Calculated properties

Experimentally, K (bcc, Im-3m) at ambient pressure has a = 5.225 Å (0 K). Experimentally, K (cubic, Im-3m) at ambient pressure has a density of 862 kg/m³ (298 K). GGA-PBE predicts that K in Im-3m (at 1 GPa) has a unit cell dimension a of 4.953 Å, a volumetric mass density of 1.069 g/cm³, a mean nearest-neighbor separation of 4.290 Å, a d_min(K–first shell) of 4.290 Å, a longest K–neighbour distance in the first coordination sphere of 4.290 Å and a (V − V0)/V0 of -17.57 %.
GGA-PBE predicts that LaLu2AlO6 in P3m1 has a cell volume per atom of 12.9 Å³ per atom.
SevenNet-0 (machine-learned potential) gives CaPbS2 in R-3m a formation energy of -1.33 eV atom⁻¹.
DFT-LDA gives CsKPdF6 in F-43m a cell volume per atom of 16.3 Å³ per atom.
DFT-LDA gives LuTaO4 in P-4m2 (remark: doubtful) an effective mass of electrons of 0.65 m_0.
PET-OMat-S (machine-learned potential) predicts that LuTlSe2 in R-3m (on the lattice of ScTlSe2) has a frequency of the lowest Γ-point optical mode (negative values denote imaginary frequencies) of 44.36 cm-1.
GGA-PBE gives Ba4GaTaO8 in C2/m (+3.6% uniaxial strain along [100]) an E(ε) − E(0) of 6.629 meV/atom and a σ (uniaxial, tension positive) of 3.538 GPa.
rev-vdW-DF2 predicts that a two-dimensional (2D) nanosheet of ordered ZrTa0.5Nb0.5S2Se2 (+1.5% biaxial strain in its plane) (remark: doubtful) has an electronic density of states near the Fermi level (within about 0.2 eV) of 0.549 states/eV per atom.